First-principles data

At the r2SCAN with HSE06 band edges level, Cr on H-terminated diamond(001) (remark: this method failed its lab check) shows a Schottky barrier to the conduction band of 4.63 eV and a Schottky barrier to the valence band of 0.67 eV.
According to r2SCAN+rVV10 with HSE06 band edges, the interface between Pt<sub>3</sub>Sn(111) and scheelite-structured CaWO<sub>4</sub>(112) has a Schottky barrier to the conduction band of 1.87 eV.
According to r2SCAN+rVV10 with HSE06 band edges, the interface between Nb(110) and β-YF3-structured YF<sub>3</sub>(111) has a Schottky barrier to the conduction band of 3.41 eV.
At the r2SCAN with hybrid band edges level, amorphous Hf0.6Zr0.4O2 on SiGe (remark: a learned potential made the glass; this method failed its lab check) shows a conduction band offset (Hf<sub>0.6</sub>Zr<sub>0.4</sub>O<sub>2</sub> relative to SiGe) of 1.803 eV and a valence band offset (hole barrier) of 3.114 eV.
At the r2SCAN+rVV10 with HSE06 band edges level, Ta(110) on MgTiO3(10−14) (ilmenite structure) shows a Schottky barrier to the conduction band of 0.82 eV.
According to r2SCAN+rVV10 with HSE06 band edges, monolayer GaTe on ZrSiSe (remark: this method failed a lab check: a barrier's change between two contacts, against spectra) has a Schottky barrier to the conduction band of 1.343 eV and a Schottky barrier to the valence band of 0.779 eV.
At the r2SCAN with HSE06 band edges level, CuTe deposited on AlGaAs<sub>2</sub>(110) (remark: this method failed its lab check) shows a Schottky barrier to the conduction band of 1.14 eV and a Schottky barrier to the valence band of 0.60 eV.
According to r2SCAN+rVV10 with HSE06 band edges, cubic AuZn(110) deposited on tetragonal InGaP<sub>2</sub>(112) [zincblende (110)] (remark: this method failed a lab check: a barrier's change between two metals on one substrate) has a Schottky barrier to the conduction band of 0.92 eV and a Schottky barrier to the valence band of 0.86 eV.
At the r2SCAN+rVV10 with HSE06 band edges level, body-centered cubic K(110) deposited on rhombohedral CuInO<sub>2</sub>(01-12) (remark: this method failed a lab check: a barrier's change between two metals on one substrate) shows a Schottky barrier to the conduction band of 0.13 eV and a Schottky barrier to the valence band of 1.56 eV.
At the r2SCAN with HSE06 band edges level, Lu3Si5 on ZnO(000-1) (remark: this method failed its lab check) shows a Schottky barrier to the conduction band of -0.61 eV and a Schottky barrier to the valence band of 3.11 eV.
At the r2SCAN+rVV10 with HSE06 band edges level, cubic LaRu<sub>2</sub>(110) deposited on orthorhombic BaNb<sub>2</sub>O<sub>6</sub>(010) (remark: this method failed a lab check: a barrier's change between two metals on one substrate) shows a Schottky barrier to the conduction band of 0.46 eV and a Schottky barrier to the valence band of 3.88 eV.
According to r2SCAN+rVV10 with HSE06 band edges, Pt(001) on Sb2O3(100) (valentinite structure) has a Schottky barrier to the conduction band of 1.81 eV.
According to r2SCAN+rVV10 with HSE06 band edges, orthorhombic Ti<sub>3</sub>B<sub>4</sub>(001) deposited on rhombohedral InSe(0001) (remark: this method failed a lab check: a barrier's change between two metals on one substrate) has a Schottky barrier to the conduction band of 0.67 eV and a Schottky barrier to the valence band of 0.45 eV.
At the r2SCAN with HSE06 band edges level, PtGe deposited on Ge(001) shows a Schottky barrier to the conduction band of 0.77 eV and a Schottky barrier to the valence band of -0.12 eV.
According to r2SCAN+rVV10 with HSE06 band edges, Tl(0001) on AlN(11−20) (wurtzite structure) has a Schottky barrier to the conduction band of 2.70 eV.
At the r2SCAN+rVV10 with HSE06 band edges level, fcc Cu(100) deposited on TiO<sub>2</sub>(112) (I4<sub>1</sub>/amd) (remark: this method failed a lab check: a barrier's change between two metals on one substrate) shows a Schottky barrier to the conduction band of 0.22 eV and a Schottky barrier to the valence band of 3.37 eV.
At the r2SCAN with hybrid band edges level, amorphous HfMgO3 on monolayer WSe2 (remark: a learned potential made the glass; this method failed its lab check) shows a conduction band offset (HfMgO<sub>3</sub> relative to WSe<sub>2</sub>) of 2.157 eV and a valence band offset (hole barrier) of 2.246 eV.
At the r2SCAN+rVV10 with HSE06 band edges level, body-centered cubic W(100) deposited on 6H SiC(10-10) (remark: this method failed a lab check: a barrier's change between two metals on one substrate) shows a Schottky barrier to the conduction band of 1.50 eV and a Schottky barrier to the valence band of 1.41 eV.
According to r2SCAN+rVV10 with HSE06 band edges, tetragonal MoSi<sub>2</sub>(001) deposited on trigonal SiO<sub>2</sub>(01-11) (remark: this method failed a lab check: a barrier's change between two metals on one substrate) has a Schottky barrier to the conduction band of 3.28 eV and a Schottky barrier to the valence band of 4.58 eV.
According to r2SCAN+rVV10 with HSE06 band edges, 1L-PdS<sub>2</sub>/Ti(10-10) (remark: the sheet didn't stay whole; this method failed a lab check: a barrier's change between two contacts, against spectra) has a Schottky barrier to the conduction band of 1.448 eV and a Schottky barrier to the valence band of 0.789 eV.
According to r2SCAN with HSE06 band edges, V<sub>2</sub>B<sub>3</sub> deposited on F-terminated diamond(111) (remark: this method failed its lab check) has a Schottky barrier to the conduction band of 0.27 eV and a Schottky barrier to the valence band of 5.03 eV.
At the HSE level, La replacing Ti at the interface between C49-TiSi<sub>2</sub>(021) and Si(110) (1.19×10¹⁴ per cm²) (remark: an idealized interface; the same calculation in r2SCAN failed its lab check) shows a Schottky barrier height for electrons of 0.52 eV and a SBH for holes of 0.63 eV.
According to r2SCAN with hybrid band edges, an a-Hf<sub>2</sub>Sc<sub>2</sub>O<sub>7</sub> gate dielectric on 1L-WSe<sub>2</sub> (remark: a learned potential made the glass; this method failed its lab check) has a conduction band offset (Hf<sub>2</sub>Sc<sub>2</sub>O<sub>7</sub> relative to WSe<sub>2</sub>) of 2.032 eV and a valence band offset (hole barrier) of 2.284 eV.
At the r2SCAN with hybrid band edges level, an a-Ta<sub>0.9</sub>Zr<sub>0.1</sub>O<sub>2.45</sub> gate dielectric on GaN (remark: a learned potential made the glass; this method failed a lab check: barrier for electrons) shows a conduction band offset (Ta<sub>0.9</sub>Zr<sub>0.1</sub>O<sub>2.45</sub> relative to GaN) of 1.199 eV.